Computed values

| crystal | system | theory | remark | result |
|---|---|---|---|---|
| the third transition state in the aqueous cleavage of the Si-N bond of Si(NH2)3-NHSiH3 (a cluster model of silicon nitride) by OH⁻ | 3 further explicit waters, etchant at 1 mol/L, associative path; at this point: Si-N breaks | ωB97M-V/SMD//B3LYP-D4 | - | Si-N Wiberg bond order (bond to the leaving group) 0.19; intrinsic atomic orbital partial charge on the central silicon atom 1.75 e; charge of the departing N atom in the intrinsic atomic orbital basis -1.00 e |
| amorphous Ru60W15N25 | melt-quenched | PBEsol | a learned potential made the glass | dens. 12.3 g/cc |